Calculated properties

Sr3Al3N5 (space group P-1) / r²SCAN (remark: without LO-TO splitting) / top zone-centre optical mode: 794 cm-1
BaIn2Te4 (space group Cccm) / HSE06 + SOC / undoped a-axis Seebeck coefficient at 900 K: -328 μV/K / Sb (undoped, 900 K): -403 μV/K / undoped c-axis Seebeck coefficient at 900 K: -568 μV/K
CaTiO3 (space group Cmcm) / r²SCAN (remark: has imaginary modes) / high-frequency dielectric constant: 5.64 / optical refractive index: 2.38 / birefringence Δn: 0.011 / reflectance in the transparent region below the gap: 0.166 / optical polarizability: 8.11 Å³ per formula unit / highest polar LO phonon frequency: 795 cm-1; vs experiment: CaTiO3 (Pnma): electronic permittivity = 6 (from n squared); CaTiO3 (perovskite, optically isometric): refractive index = 2.38 (at 589 nm, stabilised by a few per cent calcium aluminate in solid solution); CaTiO3 (perovskite, orthorhombic, Pnma): size of the birefringence = 0.002 (single crystal, at 589 nm)
LiBa2B5O10 (space group P21/m), 300 K / r²SCAN / 100 × F_cubic/F_harmonic at classical thermal displacements: 13 / % of heat-carrying phonon scattering from 4ph processes: 11 / tunnelling contribution as a percentage of thermal conductivity: 13
SrV7O12 (space group C2/m) / r2SCAN+U / formation energy per atom: -2.52 eV atom⁻¹
HgAsP (space group P3m1) / r2SCAN+rVV10 / mean force-constant self-term for Hg: 10 N/m / mean force-constant self-term for As: 174 N/m / mean force-constant self-term for P: 170 N/m
K2AgNbS4 (space group Fddd), holes / r2SCAN + SOC / Seebeck coefficient at 300 K and a carrier concentration of 1e+18 cm⁻³: 616 μV/K / Seebeck coefficient at 300 K and a carrier concentration of 1e+19 cm⁻³: 418 μV/K / Seebeck coefficient at 300 K and a carrier concentration of 1e+20 cm⁻³: 226 μV/K / Seebeck coefficient at 300 K and a carrier concentration of 1e+21 cm⁻³: 77 μV/K
TlAgI2 (space group I4/mcm) / r2SCAN+rVV10 / rms atomic displacement of thallium per Cartesian direction at 0 K: 0.051 Å / rms atomic displacement of silver per Cartesian direction at 0 K: 0.059 Å / rms atomic displacement of iodine per Cartesian direction at 0 K: 0.048 Å
Ca7H12Cl2 (space group P-6), 600 K / r²SCAN / phonon thermal conductivity (κph): 3.2 W/(m K) / monoisotopic lattice thermal conductivity: 3.2 W/(m K) / lattice thermal conductivity including grain-boundary scattering (100 nm grains): 2.8 W/(m K) / lattice thermal diffusivity: 1.2 mm²/s / isochoric volumetric heat capacity: 2.59 MJ/(m³ K) / heat-capacity-weighted anharmonic linewidth (% of frequency): 6.2
Ag2VO2(PO4) (space group C2/m), n-type conduction / r2SCAN + SOC (remark: The electrons are so heavy that they may hop rather than move in bands, which the calculation assumes) / Seebeck coefficient at 300 K and a carrier concentration of 1e+18 cm⁻³: -759 μV/K / Seebeck coefficient at 300 K and a carrier concentration of 1e+19 cm⁻³: -560 μV/K / Seebeck coefficient at 300 K and a carrier concentration of 1e+20 cm⁻³: -361 μV/K / Seebeck coefficient at 300 K and a carrier concentration of 1e+21 cm⁻³: -156 μV/K
MgZn2As2 (space group P-3m1), n-type conduction / HSE06 + SOC / Seebeck coefficient at 300 K and a carrier concentration of 1e+18 cm⁻³: -439 μV/K / Seebeck coefficient at 300 K and a carrier concentration of 1e+19 cm⁻³: -246 μV/K / Seebeck coefficient at 300 K and a carrier concentration of 1e+20 cm⁻³: -88 μV/K / Seebeck coefficient at 300 K and a carrier concentration of 1e+21 cm⁻³: -29 μV/K
Sr4Nb2O9 (space group P63/m) / HSE06 / high-frequency dielectric constant: 3.39 / optical refractive index: 1.84 / birefringence Δn: 0.106 / reflectance in the transparent region below the gap: 0.088 / optical polarizability: 24.9 Å³ per formula unit
MgFeIrO6 (space group P-31c) / r2SCAN+U / volume: 10.3 Å³ per atom
BaIn2As2 (space group P2/m) / HSE06 + SOC / undoped Seebeck coefficient along the best-conducting direction at 600 K: -149 μV/K / undoped Seebeck coefficient along the best-conducting direction at 900 K: -94 μV/K / undoped Seebeck coefficient along the second-best conducting direction at 600 K: -431 μV/K / undoped Seebeck coefficient along the second-best conducting direction at 900 K: -301 μV/K / intrinsic thermopower along the third most conductive direction at 600 K: -381 μV/K / intrinsic thermopower along the third most conductive direction at 900 K: -270 μV/K
α-CaAlF5 / r²SCAN / rms atomic displacement of calcium per Cartesian direction at 0 K: 0.046 Å / rms atomic displacement of aluminum per Cartesian direction at 0 K: 0.044 Å / rms atomic displacement of fluorine per Cartesian direction at 0 K: 0.066 Å
BaPt2P3 (space group P21/c), 300 K / r²SCAN / 100 × F_cubic/F_harmonic at classical thermal displacements: 16 / % of heat-carrying phonon scattering from 4ph processes: 9 / tunnelling contribution as a percentage of thermal conductivity: 6
TaSb3O8 (space group Pc) / r²SCAN / Fröhlich α (electrons): 2.03 / binding energy of the electron polaron: 130 meV / polaron effective mass m*p (electron): 0.88 m0 / effective LO phonon energy ħω_LO: 63 meV
Y2Be2GeO7 (space group P-421m), electrons / r2SCAN + SOC / max. power factor/τ (T = 300 K): 3.0 ×10¹⁰ W/(m K² s) / max. power factor/τ (T = 600 K): 7.8 ×10¹⁰ W/(m K² s) / max. power factor/τ (T = 900 K): 13 ×10¹⁰ W/(m K² s)
Co3NiSi8 (space group Pm-3m) / r²SCAN (remark: without LO-TO splitting) / top zone-centre optical mode: 412 cm-1
AgSnVO5 (space group C2/c), holes / HSE06 + SOC (remark: The holes are so heavy that they may hop rather than move in bands, which the calculation assumes) / Seebeck coefficient at 300 K and a carrier concentration of 1e+18 cm⁻³: 768 μV/K / Seebeck coefficient at 300 K and a carrier concentration of 1e+19 cm⁻³: 569 μV/K / Seebeck coefficient at 300 K and a carrier concentration of 1e+20 cm⁻³: 371 μV/K / Seebeck coefficient at 300 K and a carrier concentration of 1e+21 cm⁻³: 171 μV/K
BaSm2S4 (space group Pnma), at 600 K / r2SCAN+rVV10 / a-axis κph within one 100 nm crystallite: 0.76 W/(m K) / lattice thermal conductivity κL of an individual 100 nm crystallite along the b axis: 1.8 W/(m K) / intragranular κ_lat along the c axis (grain size 100 nm): 0.97 W/(m K)
GaSe (space group P-6m2), 300 K / r2SCAN+rVV10 / 100 × F_cubic/F_harmonic at classical thermal displacements: 17 / % of heat-carrying phonon scattering from 4ph processes: 9 / tunnelling contribution as a percentage of thermal conductivity: 0.00
Tc5Si3 (space group I4/mcm) / r²SCAN / r.m.s. amplitude of thermal vibration of Tc along the c-axis at T = 298 K: 0.071 Å / root-mean-square displacement of technetium perpendicular to the c axis at 298 K: 0.060 Å / r.m.s. amplitude of thermal vibration of Si along the c-axis at T = 298 K: 0.094 Å / root-mean-square displacement of silicon perpendicular to the c axis at 298 K: 0.060 Å
BaCa5Te6 (space group C2/m) / r2SCAN+rVV10 and r2SCAN / strongest IR peak position: 152 cm-1 / intensity of the strongest IR band: 706 km/mol / total infrared intensity: 2980 km/mol / highest polar LO phonon frequency: 225 cm-1